- bixbyite diindium trioxide (space group Ia-3), Mo dopant on an In site adjacent to an O self-interstitial (Mo_In–O_i), charge 0, spin 1/2, on the In site with 6 O at a mean 2.19 Å, about C1 symmetry, nucleus: In with 6 O at 2.13 to 2.31 Å, 3.31 Å from the atom with the most spin: r2SCAN on HSE06 geometries quadrupolar coupling constant C_Q of ¹¹⁵In 179 MHz, atomic spin population (Voronoi partitioning) 0.011 electrons
- monoclinic IGZO (space group P2/m), substitutional Tc on the Ga site, Ga and Zn ordered in rows, charge 0, spin 2, about Cs symmetry, nucleus: In with 6 O at 2.15 to 2.29 Å, 3.77 Å from the atom with the most spin: PBEsol on HSE06 geometries quadrupolar coupling constant C_Q of ¹¹⁵In 218 MHz, atomic spin population (Voronoi partitioning) 0.005 electrons
- diamond (carbon), In on a lattice site (In_C), charge 0, spin 1/2, about C3v symmetry, nucleus: In with 12 C at 1.89 to 2.61 Å, part of the defect, 1.95 Å from the atom with the most spin: r2SCAN on HSE06 geometries quadrupolar coupling constant C_Q of ¹¹⁵In 754 MHz, atomic spin population (Voronoi partitioning) 0.070 electrons